Computed values

A15 Mo₃Ir, (001) biaxial strain, ε_∥ = +2.4%, ε_⊥ = 0 | GGA-PBEsol | mean distance to the nearest neighbour 2.572 Å | shortest distance from Mo to its first shell of neighbours 2.470 Å | longest distance from Mo to its first shell of neighbours 3.088 Å